DFT results

At the r²SCAN+rVV10 level, Re on As's site in monoclinic As2Se3 (P21/c) (on the 4e site with 3 Se neighbours at a mean 2.43 Å) (remark: this charge state isn't settled) shows a nearest-neighbor Re-Se distance (charge state +2) of 2.30 Å, a Re off-site displacement, q = +2 of 0.53 Å, a nearest-neighbor Re-Se distance (charge state +1) of 2.37 Å and a Re off-site displacement, q = +1 of 0.52 Å. According to r²SCAN+rVV10, a Re-for-Bi substitution (Re_Bi) in rhombohedral dibismuth triselenide has a nearest-neighbor Re-Se distance (charge state +2) of 2.48 Å, a Re off-site displacement, q = +2 of 0.20 Å, a nearest-neighbor Re-Se distance (charge state +1) of 2.56 Å and a Re off-site displacement, q = +1 of 0.25 Å.